Computed values

compound  case  theory  remark  result
amorphous 2:3:1 indium-gallium-zinc oxide  hydroxyl's O at interstitial H (charge +1)  HSE06 ΔSCF on r2SCAN geometries  a learned potential made the glass; some sites aren't minima in HSE06; some sites include a lasting rearrangement of the glass  O 1s binding energy shift scatter (1σ, 34 sites) 0.36 eV
amorphous In-Ga-Zn oxide (In:Ga:Zn = 4:1:1)  O atom (of those within 4 Å) whose 1s level changes most at an O vacancy holding one H (charge -1; with two electrons trapped on metals)  LAK ΔSCF on r2SCAN geometries  not checked against measurements; a learned potential made the glass; most sites may ionize in a larger cell; some sites aren't minima in HSE06; some sites include a lasting rearrangement of the glass; most sites are probably less stable than at charge +1  O 1s binding energy shift scatter (1σ, 23 sites) 0.52 eV
amorphous In-Zn-O with In:Zn = 1:5  hydroxyl's O at interstitial H (charge -1; with two electrons trapped on metals)  HSE06 ΔSCF on r2SCAN geometries  a learned potential made the glass; most sites may ionize in a larger cell; some sites include a lasting rearrangement of the glass; most sites are probably less stable than at charge +1  O 1s binding energy shift scatter (1σ, 24 sites) 0.51 eV
amorphous Ga-Zn oxide (Ga:Zn = 5:1)  hydroxyl's O at an O vacancy holding two H (charge +2)  LAK ΔSCF on r2SCAN geometries  a learned potential made the glass  O 1s binding energy shift scatter (1σ, 8 sites) 0.49 eV
amorphous In-Ga-O with In:Ga = 2:1  O atom (of those within 4 Å) whose 1s level changes most at an O vacancy holding one H (charge +1)  r2SCAN ΔSCF  not checked against measurements; a learned potential made the glass; some sites aren't minima in HSE06; some sites include a lasting rearrangement of the glass  O 1s binding energy shift scatter (1σ, 24 sites) 0.38 eV
amorphous 5:1:3 indium-gallium-zinc oxide  O atom (of those within 4 Å) whose 1s level changes most at an O vacancy holding one H (charge +1)  LAK ΔSCF on r2SCAN geometries  not checked against measurements; a learned potential made the glass; some sites aren't minima in HSE06; some sites include a lasting rearrangement of the glass  O 1s binding energy shift scatter (1σ, 18 sites) 0.38 eV